Computed values

* intermetallic FeIr$_2$Rh in Pmm2, (110) slab, 8.7 Å film: r²SCAN (remark: not the ground state) total magnetic moment per atom 0.8 μB per atom
* InCrO$_3$ (indium chromium oxide) in R-3, (10-11) slab, 8.6 Å film: PBEsol total magnetic moment per atom 0.4 μB per atom
* Fe2CoPt3 in P2/m, (110) surface, 9.2 Å film: r²SCAN total magnetic moment per atom 1.7 μB per atom
* hexagonal perovskite RbCoCl$_3$ in P6$_3$/mmc, (11-20) slab, 13.8 Å film: HISS total magnetic moment per atom 0.6 μB per atom